Simulation summary

With HSE06, we obtain for Zr₃O₄NF [Amm2] a calculated band-gap energy of 3.32 eV.

Calculations on ZnGaF3 [R-3c] with HSE06 yield a calculated band-gap energy of 4.72 eV.